First-principles data

MgPbBr4 (P2/m) by HSE06+D3 => volume per atom 32 Å³ per atom
Ir3Co4 (I4/mmm) by SevenNet-0 (machine-learned potential) => volume per atom 13 Å³ per atom
face-centered cubic gold, (10-11) surface plane, film 12.1 angstroms in thickness by DFT (PBEsol) => density of states within about 0.2 eV of the Fermi energy 0.300 states/eV per atom
AgCu2Al5 (Cm), Ga substituting for Al (next to 3 Ag, 5 Al and 5 Cu), 1 in 15 by BEEF-vdW => density of states within about 0.4 eV of the Fermi energy 0.288 states/eV per atom
monoclinic La2NSeF (#12), (1 1 0) surface plane, film 11.4 angstroms in thickness by DFT (PBEsol) => theoretical band-gap energy 1.9 eV
rhombohedral CsLaIn2I6 (#146), Cd(In) defect (site 1 of 2), 12.5% Cd doping by N12-SX => theoretical largest eigenvalue gap in the neighborhood of the Fermi level 1.358 eV, theoretical HOMO-LUMO gap 0.571 eV, net magnetic moment of the simulation cell (spin only) 1 μB, largest single-site spin moment (m_max) 0.319 μB
monoclinic CuAlSTe (#9), I(Te) defect, substituted fraction x = 1/10 by DFT (r2SCAN) => substitution energy 1.9 eV
c-Zr3N4 (I-43d), Mg substituting for Zr, 1 in 12 by DFT (PBEsol) (remark: doubtful) => substitution energy 4.4 eV
monoclinic NiBiF5 (#15), Si(Bi) defect, substituted fraction x = 1/4 by DFT (r2SCAN) (remark: not the ground state) => substitution energy -0.1 eV
tetragonal Ta5Ti6NbAl12 (#139) by hybrid DFT (HSE06) => density of states within about 0.4 eV of the Fermi energy 0.464 states/eV per atom
Heusler FeCo2Ge (Fm-3m), In substituting for Fe, 1 in 8 by DFT (r2SCAN) => unit-cell edge length a 5.738 angstrom, avg. dopant–NN distance (8 neighbors) 2.568 angstrom, relative change in mean atomic volume 1.826 %
tetragonal Pd4Au4Ag (#139), (1 0 0) surface plane, film 16.9 angstroms in thickness by rev-vdW-DF2 => E_vac − EF 5.3 eV
gold dialuminide, slab model of the (311) surface, roughly 13 Å in thickness, outermost Al sites occupied by Ga by mBEEF => density of states within about 0.2 eV of the Fermi energy 0.427 states/eV per atom
tetragonal Hf3Cr2N5 (#139) by hybrid DFT (HSE06) => net magnetic moment μ 0.6 μB per atom
cubic CrRh3 (#221), (3 1 1) surface plane, film 5.6 angstroms in thickness by DFT (r2SCAN) (remark: doubtful) => net magnetic moment μ 0.4 μB per atom
PdNi7 (Fm-3m), Cd substituting for Pd, 1 in 4 by DFT (r2SCAN) (remark: doubtful: the average over energy may be far from the value at the Fermi level itself, and can even change the other way) => electron spin polarization in an energy window around EF -75.68 %